Calculated properties

According to r2SCAN+rVV10, trigonal Pd₂NiTe₆(10-10) surface [#162] (11.9-Å-thick slab) has an E_vac − EF of 4.78 eV.
According to DFT-PBEsol, Hᵢ× in trigonal BaIrSbO₆ [#149] (27-atom simulation cell) has a total spin magnetic moment of the cell of 5 Bohr magnetons and a highest spin magnetic moment among all atomic sites of 0.825 Bohr magnetons.
At the SevenNet-l3i5+D3(BJ) (machine-learned potential) level, rhombohedral RbNa₂Au₃Bi₂ [#166] shows a bulk modulus B0 of 30 GPa.
At the DFT (r2SCAN) level, the (100) surface of Au4InSnSb2 [I4/mmm] (11.3 Å film) shows a mean NN distance of 2.774 Å, a vertical distance between the film's topmost and bottommost nuclei of 9.078 Å and a minimum interatomic distance of 2.722 Å.
At the DFT-PBEsol level, v_In× in tetragonal NiAgIn₄ [#123] (24-atom simulation cell) shows a near-Fermi-level density of states (DOS, window half-width ≈ 0.4 eV) of 0.426 states/eV per atom.
According to hybrid DFT (HSE06), In_As× (site 2 of 3) in triclinic In₆As₅Sb [#2] (24-atom simulation cell) has a near-Fermi-level density of states (DOS, window half-width ≈ 0.4 eV) of 0.344 states/eV per atom.
According to hybrid DFT (HSE06), Mo2AsS2 [P21/m] has a near-Fermi-level density of states (DOS, window half-width ≈ 0.2 eV) of 0.230 states/eV per atom.
At the GAM level, monoclinic Rb₂P₂MnS₆ [#14] shows a highest spin magnetic moment among all atomic sites of 4.478 Bohr magnetons.